*OCH(O)NCHO → *OCHNCHO + *O over Cu(111) was studied in harmonic transition-state theory on r²SCAN+rVV10//rev-vdW-DF2 (remark: the same calculation in rev-vdW-DF2 missed its lab check on barriers), where its log10 of the forward rate constant in s⁻¹ at 200 °C equals 10.2, its log10 of the forward rate constant in s⁻¹ at 300 °C equals 10.7, its log10 of the forward rate constant in s⁻¹ at 400 °C equals 11.0 and its log10 of the reverse rate coefficient in s⁻¹ per surface site at 300 °C, for unit coverages of the reacting species equals 5.6.

the reaction Ni(dmap)* → Ni* + dmap* on Ni/Si-terminated NiSi(111) (dmap: 1-dimethylamino-2-propoxide) was studied in harmonic transition-state theory on r²SCAN+rVV10//rev-vdW-DF2 (remark: the same calculation in rev-vdW-DF2 missed its lab check on barriers), where its log10 of the forward rate constant in s⁻¹ at 200 °C equals 0.7, its log10 of the forward rate constant in s⁻¹ at 300 °C equals 2.9, its log10 of the forward rate constant in s⁻¹ at 400 °C equals 4.4 and its log10 of the reverse rate coefficient in s⁻¹ per surface site at 300 °C, for unit coverages of the reacting species equals 6.4.

the reaction MoCp2* + O* → Mo(Cp)* + cyclo[CH(O)CHCHCHCH]* on Mo(110) was studied in harmonic transition-state theory on RPBE//rev-vdW-DF2 (remark: only an estimate, as no saddle converged), where its log10 k_fwd (s⁻¹ per site, unit coverages) at 200 °C equals -7.9, its log10 k_fwd (s⁻¹ per site, unit coverages) at 300 °C equals -4.2, its log10 k_fwd (s⁻¹ per site, unit coverages) at 400 °C equals -1.6 and its log10 of the reverse rate coefficient in s⁻¹ per surface site at 300 °C, for unit coverages of the reacting species equals 12.4.

the reaction Ru(chd)* + O* → Ru(cyclo[CH2CHCHCHCHCH])* + OH* on Ru(10-15) (chd: 1,3-cyclohexadiene) was studied in harmonic transition-state theory on RPBE//rev-vdW-DF2 (remark: the barrier may be far too high, as the path may not begin at the reactant's lowest pose), where its log10 k_fwd (s⁻¹ per site, unit coverages) at 200 °C equals -2.7, its log10 k_fwd (s⁻¹ per site, unit coverages) at 300 °C equals 0.0, its log10 k_fwd (s⁻¹ per site, unit coverages) at 400 °C equals 2.0 and its log10 of the reverse rate coefficient in s⁻¹ per surface site at 300 °C, for unit coverages of the reacting species equals -0.9.

the reaction MoOI3* → MoI3* + O* on Si-terminated hexagonal MoSi2(10-11) was studied in harmonic transition-state theory on optB88-vdW//rev-vdW-DF2 (remark: the same calculation in rev-vdW-DF2 missed its lab check on barriers; the surface itself rearranges; the saddle has no imaginary mode on a rigid slab), where its log10 of the forward rate constant in s⁻¹ at 200 °C equals 4.9, its log10 of the forward rate constant in s⁻¹ at 300 °C equals 6.3, its log10 of the forward rate constant in s⁻¹ at 400 °C equals 7.2 and its log10 of the reverse rate coefficient in s⁻¹ per surface site at 300 °C, for unit coverages of the reacting species equals 5.4.

Within harmonic transition-state theory on optB88-vdW//rev-vdW-DF2, *WOCl₄ → *WCl₄ + *O over W(110) (remark: the same calculation in rev-vdW-DF2 missed its lab check on barriers; it probably has a faster way to split) is found to have a log10 of the forward rate constant in s⁻¹ at 200 °C of 11.3, a log10 of the forward rate constant in s⁻¹ at 300 °C of 11.6, a log10 of the forward rate constant in s⁻¹ at 400 °C of 11.7, a log10 of the reverse rate coefficient in s⁻¹ per surface site at 300 °C, for unit coverages of the reacting species of 2.4 and a log10 of the reactive sticking probability at 300 °C of 0.0.

Within harmonic transition-state theory on rev-vdW-DF2, the elementary step Ti(HCl)(NH₂)Cl* → Ti(NH₂)Cl* + HCl* on TiN(100) with mixed N/Ti termination (remark: this method missed its lab check on barriers; freeing the products takes more than this barrier; a reactant or product has no intact minimum; further bonds break past the saddle) is found to have a log10 of the forward rate constant in s⁻¹ at 200 °C of 12.2, a log10 of the forward rate constant in s⁻¹ at 300 °C of 12.3 and a log10 of the forward rate constant in s⁻¹ at 400 °C of 12.3.

the reaction cyclo[CCCH2CHCHCHCHCH2]* → cyclo[CCCH2CHCHCHCHCH]* + H* on Al/Ir-terminated IrAl(110) was studied in harmonic transition-state theory on optB88-vdW//rev-vdW-DF2 (remark: the same calculation in rev-vdW-DF2 missed its lab check on barriers), where its log10 of the forward rate constant in s⁻¹ at 200 °C equals -2.9, its log10 of the forward rate constant in s⁻¹ at 300 °C equals 0.0, its log10 of the forward rate constant in s⁻¹ at 400 °C equals 2.1 and its log10 of the reverse rate coefficient in s⁻¹ per surface site at 300 °C, for unit coverages of the reacting species equals -0.7.

Within harmonic transition-state theory on rev-vdW-DF2, the reaction between adsorbed Al(CH₃CH(CH₂)CH₃)3Cl and adsorbed TiCl₃ that yields adsorbed Al(CH₃CH(CH₂)CH₃)2Cl and adsorbed Ti(CH₃CH(CH₂)CH₃)Cl₃ on the Al-terminated (110) surface of Al₃Ti (remark: this method missed its lab check on barriers; only an estimate, as no saddle converged) is found to have a log10 k_fwd (s⁻¹ per site, unit coverages) at 200 °C of 3.9, a log10 k_fwd (s⁻¹ per site, unit coverages) at 300 °C of 5.3, a log10 k_fwd (s⁻¹ per site, unit coverages) at 400 °C of 6.2 and a log10 of the reverse rate coefficient in s⁻¹ per surface site at 300 °C, for unit coverages of the reacting species of 0.9.

Al(CH₃)₃* → Al(CH₃)₂* + CH₃* on Rh(111) with 3.0 CH₃/nm² preadsorbed (1.01 nm² of surface per periodic cell) was studied in harmonic transition-state theory on RPBE//rev-vdW-DF2 (remark: the layer rearranges into a higher form than its reference, and a lower one may exist; the search may have missed a lower arrangement of the layer; only an estimate, as no saddle converged; may be too fast, as any rise to the separated fragments isn't counted), where its log10 of the forward rate constant in s⁻¹ at 200 °C equals 13.0, its log10 of the forward rate constant in s⁻¹ at 300 °C equals 13.1, its log10 of the forward rate constant in s⁻¹ at 400 °C equals 13.1 and its log10 of the reactive sticking coefficient at 300 °C, neglecting site blocking by the layer equals 0.0.

*MoO(NH)Cl₄ → *MoOCl₄ + *NH on β-Mo₂N(001) (Mo/N-terminated) was studied in harmonic transition-state theory on optB88-vdW//rev-vdW-DF2 (remark: the same calculation in rev-vdW-DF2 missed its lab check on barriers), where its log10 of the forward rate constant in s⁻¹ at 200 °C equals 8.0, its log10 of the forward rate constant in s⁻¹ at 300 °C equals 8.8, its log10 of the forward rate constant in s⁻¹ at 400 °C equals 9.3 and its log10 of the reverse rate coefficient in s⁻¹ per surface site at 300 °C, for unit coverages of the reacting species equals -10.5.

Within harmonic transition-state theory on rev-vdW-DF2, the reaction ScCp2Cl* → ScCp2* + Cl* on Al/Sc-terminated Al3Sc(111) (remark: this method missed its lab check on barriers) is found to have a log10 of the forward rate constant in s⁻¹ at 200 °C of 10.1, a log10 of the forward rate constant in s⁻¹ at 300 °C of 10.5, a log10 of the forward rate constant in s⁻¹ at 400 °C of 10.8, a log10 of the reverse rate coefficient in s⁻¹ per surface site at 300 °C, for unit coverages of the reacting species of 10.3 and a log10 of the reactive sticking probability at 300 °C of 0.0.

Within harmonic transition-state theory on optB88-vdW//rev-vdW-DF2, the RhH(PF₃)* → Rh(PF₃)* + H* step on the Si-terminated RhSi(011) slab (MnP prototype, axes b < a < c) (remark: the same calculation in rev-vdW-DF2 missed its lab check on barriers) is found to have a log10 of the forward rate constant in s⁻¹ at 200 °C of 5.9, a log10 of the forward rate constant in s⁻¹ at 300 °C of 7.1, a log10 of the forward rate constant in s⁻¹ at 400 °C of 8.0 and a log10 of the reverse rate coefficient in s⁻¹ per surface site at 300 °C, for unit coverages of the reacting species of 8.2.

Within harmonic transition-state theory on r²SCAN+rVV10//rev-vdW-DF2, *H₂O → *OH + *H over Ir(211) (remark: the same calculation in rev-vdW-DF2 missed its lab check on barriers) is found to have a log10 of the forward rate constant in s⁻¹ at 200 °C of 6.4, a log10 of the forward rate constant in s⁻¹ at 300 °C of 7.3, a log10 of the forward rate constant in s⁻¹ at 400 °C of 8.0, a log10 of the reverse rate coefficient in s⁻¹ per surface site at 300 °C, for unit coverages of the reacting species of 0.3 and a log10 of the reactive sticking probability at 300 °C of -0.3.

the reaction SiClI2* → SiClI* + I* on Si-terminated Mo3Si(110) was studied in harmonic transition-state theory on RPBE//rev-vdW-DF2, where its log10 of the forward rate constant in s⁻¹ at 200 °C equals 10.4, its log10 of the forward rate constant in s⁻¹ at 300 °C equals 10.8, its log10 of the forward rate constant in s⁻¹ at 400 °C equals 11.1 and its log10 of the reverse rate coefficient in s⁻¹ per surface site at 300 °C, for unit coverages of the reacting species equals 10.8.

Within harmonic transition-state theory on optB88-vdW//rev-vdW-DF2, SiI₃N(CH₃)₂(ads) → SiI₂N(CH₃)₂(ads) + I(ads) on Si-terminated C54-phase TiSi₂(111) (remark: the same calculation in rev-vdW-DF2 missed its lab check on barriers) is found to have a log10 of the forward rate constant in s⁻¹ at 200 °C of 9.2, a log10 of the forward rate constant in s⁻¹ at 300 °C of 9.7, a log10 of the forward rate constant in s⁻¹ at 400 °C of 10.1, a log10 of the reverse rate coefficient in s⁻¹ per surface site at 300 °C, for unit coverages of the reacting species of -0.5 and a log10 of the reactive sticking probability at 300 °C of -0.6.

Within harmonic transition-state theory on RPBE//rev-vdW-DF2, the surface reaction AlH₂(N(CH₃)₃)(ads) → AlH₂(ads) + N(CH₃)₃(ads) on Ni(111) (remark: only an estimate, as no saddle converged; a reactant or product has no intact minimum; further bonds break past the saddle) is found to have a log10 of the forward rate constant in s⁻¹ at 200 °C of -4.2, a log10 of the forward rate constant in s⁻¹ at 300 °C of -1.4 and a log10 of the forward rate constant in s⁻¹ at 400 °C of 0.5.

Within harmonic transition-state theory on rev-vdW-DF2, the reaction AlBr* → Al* + Br* on Al-terminated Al3Ta(110) (remark: this method missed its lab check on barriers; the surface itself rearranges; the saddle is mainly another motion than the bond's breaking) is found to have a log10 of the forward rate constant in s⁻¹ at 200 °C of 11.4, a log10 of the forward rate constant in s⁻¹ at 300 °C of 11.6 and a log10 of the forward rate constant in s⁻¹ at 400 °C of 11.8.

Within harmonic transition-state theory on optB88-vdW//rev-vdW-DF2, the reaction Cu(CH3N(CH3)CH2C(CH3)O)(dmap)* → Cu(dmap)* + CH3N(CH3)CH2C(CH3)O* on Al-terminated θ-CuAl2(001) (dmap: 1-dimethylamino-2-propoxide) (remark: the same calculation in rev-vdW-DF2 missed its lab check on barriers; a bond is so stretched that an adsorbate may be little more than its pieces; an earlier saddle may be higher) is found to have a log10 of the forward rate constant in s⁻¹ at 200 °C of 7.1, a log10 of the forward rate constant in s⁻¹ at 300 °C of 8.1 and a log10 of the forward rate constant in s⁻¹ at 400 °C of 8.7.

the elementary step TiI₄* + SiH₃* → TiI₃* + SiH₃I* on Si/Ti-terminated Ti₅Si₃(0001) was studied in harmonic transition-state theory on RPBE//rev-vdW-DF2 (remark: its magnetic state may differ from rev-vdW-DF2's; the program warned about an electronic state), where its log10 k_fwd (s⁻¹ per site, unit coverages) at 200 °C equals 2.6, its log10 k_fwd (s⁻¹ per site, unit coverages) at 300 °C equals 4.3 and its log10 k_fwd (s⁻¹ per site, unit coverages) at 400 °C equals 5.5.

the decomposition SiFI₂* → SiI₂* + F* over Si-terminated IrSi(011), indexed with b < a < c was studied in harmonic transition-state theory on r²SCAN+rVV10//rev-vdW-DF2 (remark: the same calculation in rev-vdW-DF2 missed its lab check on barriers), where its log10 of the forward rate constant in s⁻¹ at 200 °C equals 7.7, its log10 of the forward rate constant in s⁻¹ at 300 °C equals 8.6, its log10 of the forward rate constant in s⁻¹ at 400 °C equals 9.2 and its log10 of the reverse rate coefficient in s⁻¹ per surface site at 300 °C, for unit coverages of the reacting species equals 2.7.

Within harmonic transition-state theory on rev-vdW-DF2, the elementary step B2* → 2 B* on CoSi(100) with mixed Co/Si termination (remark: this method missed its lab check on barriers; the surface itself rearranges; the saddle has no imaginary mode on a rigid slab; a lower path, on which other bonds change too, may exist; the barrier may be far too high, as the path may not begin at the reactant's lowest pose) is found to have a log10 of the forward rate constant in s⁻¹ at 200 °C of -8.4, a log10 of the forward rate constant in s⁻¹ at 300 °C of -4.6 and a log10 of the forward rate constant in s⁻¹ at 400 °C of -2.0.